1. ion-pair production in the gas phase (e + SrCl2 → SrCl⁺ + Cl⁻ + e): r2SCAN-D4//ωB97X-D3(BJ) (remark: not checked against measurements) thermochemical threshold energy at 0 K 6.83 eV
2. YH + H⁻ channel of DEA to gaseous YH2: r2SCAN-D4//ωB97X-D3(BJ) (remark: not checked against measurements) thermochemical threshold energy at 0 K 2.31 eV